1. FePt₂Ni₈ (space group C2/m, no. 12): EAM (force field) (remark: without LO-TO splitting) top optical phonon 296 cm-1
2. rutile magnesium fluoride (space group P4₂/mnm, no. 136), (101)-oriented surface, 12.8-Å-thick slab: HSE06 hybrid DFT theoretical smallest direct gap 8.264 eV; vs experiment: bulk MgF2 (P42/mnm): band gap = 12.0 eV
3. WZnAl₂ (space group I4̄m2, no. 119): DFT-LDA density of states within about 0.2 eV of the Fermi level 0.145 states/eV per atom
4. AgCu3In (space group P-1), (001) surface, 18.2 Å film: HSEsol (remark: doubtful: it includes the strain energy of another functional's geometry) surface energy 1.17 J/m2